| Formula | Symmetry | Case | Functional | Average volume per atom [Å³ per atom] |
|---|---|---|---|---|
| beryllium telluride | F-43m | ε_[110] = -2.25%, uniaxial | CAM-B3LYP | 22.1 |